| compound | space group | system | method | remark | ²³Na quadrupolar coupling constant C$_{Q}$ [MHz] | N↑ − N↓ in the atom's Voronoi cell [electrons] |
|---|---|---|---|---|---|---|
| cubic MgO | Fm-3m, #225 | N–Na complex (N$_{O}$–Na$_{Mg}$), charge +1, spin 1/2, about Cs symmetry, nucleus: Na with 5 O at 2.20 to 2.23 Å and 1 N at 2.70 Å, part of the defect, 2.7 Å from the atom with the most spin | r²SCAN on HSE06 geometries | this charge is never the stable one | 5.58 | -0.001 |
| zincite (ZnO) | - | N–Na complex (N$_{O}$–Na$_{Zn}$), charge -1, spin 1/2, about C3v symmetry, nucleus: Na with 3 O at 2.16 to 2.17 Å and 1 N at 2.30 Å, part of the defect, 2.3 Å from the atom with the most spin | DD-PBE0 on HSE06 geometries | - | 4.49 | 0.037 |